Q: What does PBEsol give for Tl2CuPS2 [I-4m2]?
A: The formation energy is -0.08 eV/atom.

Q: What does r2SCAN+D3(BJ) give for CdCu6In [P-6m2]?
A: The formation energy is 0.01 eV/atom.

Q: What does r2SCAN+rVV10 give for ZnCdMgTe2Se [C2] (remark: doubtful: it includes the strain energy of another functional's geometry)?
A: The formation energy is -0.76 eV/atom.

Task: estimate the PBEsol result for NbTaN [P31m].
Answer: formation energy -1.07 eV/atom

Task: estimate the MACE-MPA-0 (machine-learned potential) result for Al2CuLiO4 [R-3m] ((2+2) SL).
Answer: formation energy -2.41 eV/atom

Q: What does vdW-DF-C09 give for scheelite-type MoBaO4?
A: The formation energy is -2.89 eV/atom.
In the lab, it shows a formation enthalpy of -373.8 kcal/mol (298 K).

Q: What does PBEsol give for PNbO4 [Cmcm]?
A: The formation energy is -2.10 eV/atom.

Q: What does MACE-MPA-0 (machine-learned potential) give for AgWTaTi [P4mm]?
A: The formation energy is 0.06 eV/atom.

Task: estimate the PBEsol+SOC result for Si4GeSn3 [Cm] (remark: doubtful: it includes the strain energy of another functional's geometry).
Answer: formation energy 0.14 eV/atom

Q: What does vdW-DF-cx give for AuWTi [P-3m1]?
A: The formation energy is -0.08 eV/atom.

Q: What does HSE06 give for PbK2GeBr6 [R3]?
A: The formation energy is -1.28 eV/atom.

Q: What does PET-MAD-S 1.6 (machine-learned potential) give for Nb4TaZrN6 [P-6m2]?
A: The formation energy is -1.43 eV/atom.